Simulation summary

Within PBEsol, La3Pd2Ag(11-20) in R-3c (3.8 Å film) (remark: doubtful: the cell's symmetry or starting geometry may have kept it from a lower structure) is found to have a density of states N(E) averaged over approximately EF ± 0.2 eV of 0.930 states/eV per atom.

Within optB88-vdW, VMoNbS6 in Cm is found to have a density of states N(E) averaged over approximately EF ± 0.2 eV of 0.403 states/eV per atom.

Nb4W2Mo3(11-20) in P-3m1 (9.0 Å film) was studied in HSE06, where its density of states N(E) averaged over approximately EF ± 0.2 eV equals 0.606 states/eV per atom.

Within HSE06, NbWB(100) in Cmcm (9.7 Å film) is found to have a density of states N(E) averaged over approximately EF ± 0.2 eV of 0.477 states/eV per atom.

A (001)-oriented film of ScPdIn2 (about 11 Å thick (on the ordered crystal's own axes), with Sn for the outermost In) was studied in optB88-vdW, where its density of states N(E) averaged over approximately EF ± 0.2 eV equals 0.825 states/eV per atom.

Within r2SCAN, the (0001) surface of PtCu3 in P63/mmc (8.4 Å film) is found to have a density of states N(E) averaged over approximately EF ± 0.2 eV of 0.351 states/eV per atom.

Within r²SCAN+SOC, TaNbSn in I4mm is found to have a density of states N(E) averaged over approximately EF ± 0.2 eV of 0.414 states/eV per atom and an average vF of 4.697 10⁵ m/s.

Within r2SCAN, LaRhPF(100) in P4/nmm (5.8 Å film) is found to have a density of states N(E) averaged over approximately EF ± 0.2 eV of 0.522 states/eV per atom.